{"formula": "gaseous SnHCl2⁻", "case": "singlet, anion of: dichlorohydridotin", "xc": "ωB97X-D3(BJ)", "Hirshfeld charge on the Sn atom [e]": 0.01, "Hirshfeld charge on the H atom [e]": -0.18, "Hirshfeld charge on each Cl atom [e]": -0.42}
{"formula": "gaseous SnHF2", "case": "name: difluorohydridotin", "xc": "ωB97X-D3(BJ)", "Hirshfeld charge on the Sn atom [e]": 0.64, "Hirshfeld charge on the H atom [e]": -0.04, "Hirshfeld charge on each F atom [e]": -0.30, "Hirshfeld spin population on the Sn atom": 0.68, "Hirshfeld spin population on the H atom": 0.18, "Hirshfeld spin population on each F atom": 0.07}